First-principles data

clean (100) surface of MgO, surface Mg atom (bonded to 5 O, and to F of the adsorbate; 0.2 Å above the adsorbate-free surface's top heavy atom) beside reacted HF (split into F (on Mg) and H (on O)), adsorbate coverage of 0.71 per nm² / r2SCAN+rVV10 (remark: other products may be lower) / min. Mg-O bond distance 2.01 Å / largest bond length d(Mg–O) 2.38 Å / distance from surface Mg to the bonded F atom of the adsorbate 1.94 Å